Simulation summary

Q: What does r2SCAN+rVV10 give for polar orthorhombic ZrO2 with Si substituting for 6.25% of the cations (ε = -2% (biaxial), (111) film, Zr30Si2O64 SQS supercell, uniform P reversal along the tetragonal-mediated path) (remark: not checked against measurements; the polar phase is strongly distorted; the reversed state isn't stable)?
A: The energy barrier to attain the tetragonal phase is 1.2 meV per formula unit.

Q: What does ωB97M-V//PBE0-D3(BJ) give for the gas-phase reaction SnCl(NH2)3 → SnCl(NH2)2 + NH2 (remark: not checked against measurements)?
A: The bond dissociation energy at 298 K (as an enthalpy) is 306.1 kJ mol⁻¹, the Gibbs free energy change of the reaction at 298 K and 1 bar is 255 kJ mol⁻¹, the Gibbs free energy change of the reaction at 500 K and 1 bar is 219 kJ mol⁻¹ and the Gibbs free energy change of the reaction at 700 K and 1 bar is 185 kJ mol⁻¹.

Task: estimate the RPBE on rescaled r2SCAN geometries result for a freestanding 0.24 nm thick membrane with (111) surface orientation, made of Al3Sc (scandium trialuminide) (space group Pm-3m) (conduction along [1-21] at 300 K, thickness of 1 atomic plane) (remark: not checked against measurements).
Answer: ballistic Landauer conductance per unit width at μ − E_F = -0.2 eV 3.69 G₀/nm, ballistic Landauer conductance per unit width at μ − E_F = -0.1 eV 3.09 G₀/nm, ballistic Landauer conductance per unit width at μ − E_F = +0.1 eV 1.59 G₀/nm and ballistic Landauer conductance per unit width at μ − E_F = +0.2 eV 1.57 G₀/nm

Q: What does optB88-vdW//rev-vdW-DF2 give for the reaction CO* → C* + O* on Si-terminated IrSi(011) (axes b < a < c) (remark: not checked against measurements)?
A: The surface reaction energy ΔE, each adsorbate in its own cell is 1.86 eV.

Q: What does r2SCAN give for As on O's site in β-Ga2O3 (space group C2/m) (on the 4i site with 3 Ga neighbours at a mean 1.87 Å)?
A: The nearest-neighbour As–O distance, charge state +5 is 1.79 angstrom, the As dopant offset from the lattice site at q = +5 is 1.46 angstrom, the nearest-neighbour As–O distance, charge state +1 is 1.97 angstrom, the As dopant offset from the lattice site at q = +1 is 0.39 angstrom, the nearest-neighbour As–Ga distance, charge state 0 is 2.22 angstrom and the As dopant offset from the lattice site at q = 0 is 0.22 angstrom.

Q: What does transition-state theory on r2SCAN+rVV10 give for the reaction SiHCl3(g) → SiHCl2* + Cl* (dissociative adsorption) at the two atoms of one dimer (bare Si and bare Si) on otherwise H-covered Si(001)-2×1, with one Ga atom in the nearest like top site that isn't bonded to the site (no H on Ga, 2.36 nm² cell) (remark: this method missed its lab check on barriers)?
A: The log10 k_ads→TS (k in s⁻¹) at 800 °C is 10.8 and the log10 k_ads→TS (k in s⁻¹) at 1000 °C is 10.9.

Q: What does r2SCAN with semicore states give for an O atom (bonded to 2 In and 1 Ga at 1.85 to 2.11 Å) in amorphous 2:2:1 indium-gallium-zinc oxide (melt-quench model no. 4, without defects) (remark: such values missed their lab check; a learned potential made the glass)?
A: The ¹⁷O quadrupolar coupling constant C_Q is 4.55 MHz.

Task: estimate the ωB97M-V//ωB97X-D3(BJ) result for the gas-phase dissociation GeCl2(NMe2)⁺ → GeCl2 + NMe2⁺ (remark: not checked against measurements; a ground state's spin is unsure; the ion is taken intact, though it has a lower isomer).
Answer: 0 K dissociation energy 2.60 eV

Q: What does harmonic transition-state theory on r2SCAN+rVV10//rev-vdW-DF2 give for the surface reaction CH2(a) → CH(a) + H(a) on Ir(111) at a pre-existing CH coverage of 7.8 nm⁻² (surface cell area 1.03 nm²) (remark: the same calculation in rev-vdW-DF2 missed its lab check on clean surfaces' barriers)?
A: The log10 k_f(200 °C) in s⁻¹ is 12.0, the log10 k_f(300 °C) in s⁻¹ is 12.2, the log10 k_f(400 °C) in s⁻¹ is 12.3 and the lg(k_rev/s⁻¹) at 300 °C, site-normalised, unit coverages is 8.4.

Q: What does r2SCAN give for F trapped at a vacancy of Si in Mo3Si (space group Pm-3n) (F next to 5 Mo, including the vacancy's formation, F taken from F2 gas, removed Si referred to the pure element) (remark: not checked against measurements)?
A: The solution energy without ZPE correction is 2.51 eV and the heat of solution with zero-point correction is 2.53 eV.

Task: estimate the optB88-vdW//r2SCAN+rVV10 result for the reaction tBuCOOH → O2CtBu* + H* (by O-H scission; tBuCOOH = pivalic acid) on amorphous Al2O3 with 7.2 OH per nm² (1.11 nm² cell) (remark: r2SCAN+rVV10 missed its lab check on barriers; includes a surface proton's move; one patch of a glass that a learned potential made; the slab has a lower form).
Answer: barrier height measured from the adsorbed state 0.34 eV

Task: estimate the r2SCAN-D4//ωB97X-D3(BJ) result for the gas-phase dissociation Ti(OiPr)2 → Ti(OiPr) + OiPr (remark: not checked against measurements; a ground state's spin is unsure).
Answer: bond cleavage energy at 0 K 4.90 eV